Calculated properties

Formula & Space group & System & Theory & Remark & Net moment [μB/atom] & expt. \\
\hline
CoLiPbZr & P4$_2$22, #93 & - & BEEF-vdW & - & 0.1 & - \\
Cd$_3$Fe$_4$Ge & P4/mmm, #123 & lattice parameters set to Fe$_4$Al$_3$Ge values & PBEsol+SOC & - & 0.6 & - \\
UGe2 & Cmmm & +4.5% biaxial strain in the (100) plane, other dimensions held & DFT-r2SCAN & - & 0.8 & unstrained UGe2 (Cmmm): saturation moment per atom 0.467 μB (low temperature) \\
NiPdPt$_{10}$ & P2/m, #10 & - & DFT-PBEsol & - & 0.0 & - \\
Mn2Pt3Ni3 & Cm & - & DFT-r2SCAN & not the ground state & 1.3 & - \\
CeGa & Cmcm, #63 & biaxial ε$_∥$ = +2%, (001) plane & vdW-DF-cx & - & 0.5 & - \\
MnNiO$_8$Sb$_2$ & Cmmm, #65 & - & r2SCAN-L & - & 0.4 & - \\
TiVO4 & I41md & +1% uniaxial strain along [100] & DFT-HSE06 & - & 0.2 & - \\
CrO & P4$_2$/mmc, #131 & biaxial ε$_∥$ = -1.6%, (001) plane & SCAN0 & - & 0.0 & - \\
SeV & P6$_3$/mmc, #194 & biaxial ε$_∥$ = -1%, (0001) plane & TASK & not the ground state & 1.5 & - \\
L21 Co$_2$MnSb & - & - & optB86b-vdW+SOC & - & 1.5 & - \\
Ni$_7$Zn$_3$ & C2/m, #12 & lattice parameters set to Ni$_7$Cu$_3$ values & BEEF-vdW & - & 0.2 & - \\
Fe$_7$Ge & Fm$\bar{3}$m, #225 & - & SCAN+rVV10 & - & 2.4 & - \\
Mn3CoIn4 & P4/mmm & on the lattice of Mn3CoSn4 & DFT-PBEsol & doubtful & 1.1 & - \\
CrNiSb$_2$ & P6$_3$/mmc, #194 & lattice parameters set to NiWSb$_2$ values & SCAN & - & 0.8 & - \\
BaVCoP2 & I-4m2 & - & MN15-L & doubtful & 0.0 & - \\
Mn3Co5Pd2 & P3m1 & - & DFT-PBEsol & - & 0.6 & - \\
Fe$_2$GaLa & P6$_3$/mmc, #194 & - & AM05 & - & 0.6 & - \\
Al$_2$CrFe$_5$ & I4/mmm, #139 & +2.4% axial strain along [001] at fixed cross-section & DFT-r2SCAN & doubtful: it relaxed to a cell whose proportions differ from the given one's by over 8% & 1.5 & - \\
AgCoI$_4$ & C2, #5 & - & DFT-HSE06 & - & 0.0 & - \\
Cr4Mg2CAs & P-3m1 & - & AM05 & - & 0.0 & - \\
TaV2MoO6 & R3 & - & DFT-HSE06 & doubtful: the cells may differ in a second way, such as a distortion that only some of them made, so their differences needn't come from the stated change & 0.3 & - \\
ZrRuMnAl & F-43m & +1.6% uniaxial strain along [001], other dimensions held & DFT (LDA) & - & 0.5 & - \\
Pt$_2$S$_3$Se$_3$V & Cm, #8 & - & DFT (LDA) & - & 0.1 & - \\
TaCo5Zn4 & P4/mmm & - & vdW-DF-cx & - & 0.2 & - \\
Ba1 Ni1 O2 & P3$_1$21 & - & DFT-HSE06 & - & 0.5 & - \\
hcp Co & - & - & WC & - & 1.6 & saturation moment per atom 1.72 μB (bulk) \\
MgMnSe$_2$ & P$\bar{4}$m2, #115 & - & LMBJ & - & 1.2 & - \\
C$_6$Cu$_3$FeN$_6$ & P$\bar{3}$1m, #162 & biaxial ε$_∥$ = -1%, (11$\bar{2}$0) plane & DFT-HSE06 & - & 0.1 & - \\
Co$_2$FeNi$_4$Pt & Pmmm, #47 & - & DFT-r2SCAN & - & 1.3 & - \\
Fe$_3$NbO$_{14}$Si$_2$Sr$_3$ & P321, #150 & up-up-down spin configuration & DFT (LDA) & - & 0.2 & - \\
NaFeSb2O6 & R3 & - & v2-sregTM & not the ground state & 0.5 & - \\